Simulation summary

Q: What does r²SCAN+U give for AgNiIrF6 (P-31c) (temp. 600 K)?
A: The percentage ratio of third-order to harmonic forces under classical thermal sampling is 28, the four-phonon scattering as a percentage of all scattering of heat-carrying phonons is 25 and the tunnelling contribution as a percentage of thermal conductivity is 34.